Calculated properties

grain boundary diffusion of Cu along the Σ7 (321)[-111] symmetric tilt boundary in fcc Al | RPBE (remark: the same calculation in r2SCAN missed its lab check) | energy of the substitutional Cu above the most stable state of Cu there: 0.00 eV | energy of the pair of substitutional Cu and a vacancy on Al sites above the most stable state of Cu there: 0.29 eV | energy of the Cu interstitial or interstitialcy above the most stable state of Cu there: 0.12 eV